Simulation summary

| Formula | Symmetry | Functional | Result | experiment |
|---|---|---|---|---|
| calcite-type InBO3 | R-3c | r²SCAN+rVV10 | ρ$_{calc}$ 5.54 g/cc; energy relative to competing phases -93 meV per atom; cohesive energy E$_{c}$ 5.84 eV per atom | - |
| Cu2SiTe3 | Cc | DFT-r2SCAN | ρ$_{calc}$ 5.73 g/cc; energy relative to competing phases 19 meV per atom; cohesive energy E$_{c}$ 3.32 eV per atom | Cu2SiTe3 (cubic, F-43m): density = 5.69 g/cm³ (calculated from X-ray cell) |
| Ca$_{2}$LuAsO$_{6}$ | R$\bar{3}$, #148 | DFT-r2SCAN | ρ$_{calc}$ 5.95 g/cc; energy relative to competing phases 72 meV per atom; cohesive energy E$_{c}$ 5.68 eV per atom | - |
| PdAsH | Imma, #74 | DFT-PBEsol | ρ$_{calc}$ 7.94 g/cc; DOS(E$_{F}$) 0.25 per eV per atom | - |
| Th₄MoRuC₄ | Cmmm | DFT-r2SCAN | ρ$_{calc}$ 10.45 g/cc; energy relative to competing phases 150 meV per atom; cohesive energy E$_{c}$ 6.89 eV per atom; DOS(E$_{F}$) 0.45 per eV per atom | - |
| LiPbF$_{3}$ | R3c, #161 | DFT-r2SCAN | ρ$_{calc}$ 7.34 g/cc; energy relative to competing phases 10 meV per atom; cohesive energy E$_{c}$ 4.20 eV per atom | - |
| Rh$_{2}$AlSi$_{2}$ | P$\bar{3}$m1, #164 | DFT-r2SCAN | ρ$_{calc}$ 6.68 g/cc; energy relative to competing phases 84 meV per atom; cohesive energy E$_{c}$ 5.49 eV per atom; DOS(E$_{F}$) 0.25 per eV per atom | - |
| La$_{5}$ThTl$_{2}$ | P4/mmm, #123 | DFT-PBEsol | ρ$_{calc}$ 9.13 g/cc; DOS(E$_{F}$) 1.44 per eV per atom | - |